The reaction Si-N-H* + Si2Cl6 → Si-N-Si(SiCl3)Cl2* + HCl (next cycle's ligand exchange; following N-H* + SiCl4 → N-SiCl3* + HCl and then N-SiCl3* + NH3 → N-SiCl2(NH2)* + HCl and then N-SiCl2(NH2)* + NH3 → N-SiCl(NH2)2* + HCl and then N-SiCl(NH2)2* + NH3 → N-Si(NH2)3* + HCl; the grafted Si is bonded to one NH of the surface; SiCl3 = trichlorosilyl) on β-Si3N4(0001) surface with 6.0 NH2/nm² and 6.0 NH/nm² (A_cell = 1.50 nm²) was studied in r²SCAN+rVV10, where its final-state Si–N bond length (new bond) equals 1.68 angstrom.